[PBE] 2H-Si0.5Ge0.5: volume = 21.9 Å³ per atom
[PBE+U] KFeHfF7 in Cmcm: volume = 14.8 Å³ per atom
[WC] TiNbMoSi6 in P2: volume = 13.9 Å³ per atom
[PET-MAD-S 1.6 (machine-learned potential)] B2PN in P-4m2, at 2 GPa: volume = 8.7 Å³ per atom